Computed values

According to r²SCAN+rVV10, a free-standing (001) film of 6 cation layers cut from brookite (Pbca) TiO2 (indexed on a 9.2 × 5.4 × 5.1 Å cell, with 5 HF taken up on each face per 50 Å² cell) (remark: not checked against measurements) has an effective CN in cation plane 1, numbered from the surface inward and averaged over both faces of 5.5, an effective CN in cation plane 2, numbered from the surface inward and averaged over both faces of 5.7 and an effective CN in cation plane 3, numbered from the surface inward and averaged over both faces of 5.8.

According to DD-PBE0 on HSE06 geometries, phosphorus incorporated on the silicon sublattice neighboring boron incorporated on the silicon sublattice in α-quartz SiO2 (charge +1, spin 1/2, about C1 symmetry, nucleus: B with 4 O at 1.39 to 1.51 Å, part of the defect, 1.47 Å from the atom with the most spin) has an isotropic ¹¹B hyperfine coupling constant of -22.7 MHz, an axial part b of the boron-11 hyperfine tensor (where A∥ = a + 2b) of -2.55 MHz, a ¹¹B nuclear quadrupole coupling eQV_zz/h of -1.23 MHz and a local spin population from Voronoi analysis of -0.023 electrons.

According to rev-vdW-DF2//r²SCAN+rVV10, the reaction RuCpEt(CO)2 → Ru(C5H5)Et(CO)* + CO (RuCpEt(CO)2 = dicarbonyl(cyclopentadienyl)(ethyl)ruthenium) on a-WO3 surface (4.1 OH nm⁻²) representing the native oxide of tungsten (1.46 nm² supercell) (remark: r2SCAN+rVV10 missed its lab check on barriers; may be too low, as electrons probably enter the slab's coarsely sampled conduction band; one patch of a glass that a learned potential made) has a ΔE‡ (from the adsorbed state) of 1.91 eV and a ΔE‡ relative to the separated reactants of 1.26 eV.

At the r²SCAN ΔSCF on r²SCAN+rVV10 geometries level, a surface Cu atom (bonded to 9 Cu, and to Br of the adsorbate; level with the adsorbate-free surface's top heavy atom; one of 4 alike) beside reacted BBr3 (split into BBr2 (on Cu) and Br (on Cu)) on adsorbate-free Cu(111) (1.14 nm⁻² coverage) (remark: its lab check passed, but had no case like this; other products may be lower) shows a Cu 2p3/2 binding energy (referenced to the Fermi level, calibrated to one measured line) of 932.60 eV, a ΔBE(Cu 2p3/2) vs. the substrate peak of -0.20 eV, a Cu 2p3/2 CLS in the initial-state approximation, relative to the substrate peak of -0.35 eV and a final-state (screening) contribution to the Cu 2p3/2 binding energy shift from the substrate line of 0.15 eV.

At the HSE06 on r²SCAN geometries level, an O atom (bonded to 2 In and 1 Ga; 3.04 Å from the defect) at an O vacancy holding one H (charge -1; as H on metal; the missing O was bonded to 4 In; nearest metals In at 1.9 Å, In at 2.0 Å, In at 2.3 Å, In at 2.3 Å and Ga at 3.5 Å) in amorphous 3:1:2 indium-gallium-zinc oxide (remark: such values missed their lab check; a learned potential made the glass; metals trap two of the electrons, and in HSE06 such forms are almost never as stable as charge +1) shows a ¹⁷O NMR quadrupolar coupling parameter C_Q of 4.61 MHz.

At the scalar-relativistic r²SCAN level, an isolated neutral Ar–K atom pair (spin-polarized (unrestricted), lowest state found) shows a number of spin-up minus spin-down electrons with the atoms 3.5 Å apart of 1.

At the PBEsol on r²SCAN+rVV10 geometries level, a vacancy of Li at the 180° domain wall on (11-20) in R3c LiTaO3 (the Y wall, charge -1, defect at (0.25, 0.25, 0.25) of the non-polar parent's rhombohedral cell, one defect per 81 Å² of wall) (remark: not checked against measurements) shows a domain-wall motion barrier without the defect, for the same wall area of 0.105 eV.

At the HSE06 on r²SCAN geometries level, an O atom (bonded to 1 In, 1 Ga and 1 Zn; to 1 In, 1 Ga and 2 Zn without the defect; 3.48 Å from the defect) at interstitial H (charge +1; as a hydroxyl; nearest metals Ga at 2.5 Å, In at 2.7 Å, In at 2.7 Å, In at 2.8 Å and Zn at 3.1 Å) in InGaZnO4 (amorphous, low density, 5.53 g/cm³) (remark: such values missed their lab check; a learned potential made the glass; the sign means little, as η is near 1) shows a ¹⁷O NMR quadrupolar coupling parameter C_Q of 3.76 MHz.

According to transition-state theory on rev-vdW-DF2//r²SCAN+rVV10, the reaction MoCl5 → MoCl4* + Cl* at a full inhibitor layer of acetic acid (bound by AcOH + OH* → C2H3O2* + H2O; 5.7 per nm²), less one molecule per cell, on wurtzite CoO(0001) with 5.7 bridging OH per nm² (a model of cobalt's native oxide) (1.40 nm² cell, gas at 10 Pa) (remark: not checked against measurements; from a constrained structure, not a true saddle; in the adsorbed product the ligand only bridges to the surface; its electronic state is in doubt; other bonds change too; the rate leaves out the wait in a deeper state, so may be far too fast; the top may be a constrained point on the way into the layer; this method nearly closes the oxide's gap; with estimated vibrations) has a log₁₀ of the net reaction rate per surface site (s⁻¹) at 250 °C, side reactions ignored of 4.1, a log₁₀ of the net reaction rate per surface site (s⁻¹) at 400 °C, side reactions ignored of 4.0 and a log₁₀ of the net reaction rate per surface site (s⁻¹) at 550 °C, side reactions ignored of 3.0.

According to HSE, Mo on Al's site in a stack of amorphous Al2O3 between Mo(110) electrodes with 6.2 more O per nm² (interface 2, a-Al2O3 side, 9.5 Å from the electrode's surface plane, site bonded to 4 O, 8.9×10¹³ /cm²) (remark: one site in one model; includes a wider rearrangement of the stack; a hybrid's energy for a metal is a doubtful reference; not checked against measurements) has a formation energy at the electrode's Fermi level (against bcc Mo and fcc Al) of 5.19 eV.

At the PBE0-D3(BJ)//ωB97X-D3(BJ) level, the gas-phase dissociative electron attachment e⁻ + Si(vinyl)Cl3 → SiCl3 + C2H3⁻ (remark: not checked against measurements) shows a 0 K thermochemical limit for the reaction of 3.61 eV.

At the rev-vdW-DF2 level, CH2NH adsorbed on Si-terminated Mo3Si(110) (remark: this method missed its lab check on binding energies) shows a harmonic free energy of adsorption at 10 Pa and 200 °C of -0.33 eV, a harmonic free energy of adsorption at 10 Pa and 300 °C of -0.06 eV and a harmonic free energy of adsorption at 10 Pa and 400 °C of 0.21 eV.